I-42d CaGeN2(001) on Fm-3m NaCl(100) | r2SCAN+rVV10 with HSE06 band edges | band offset VBM(CaGeN$_2$) − VBM(NaCl): 2.57 eV | band offset CBM(CaGeN$_2$) − CBM(NaCl): -0.104 eV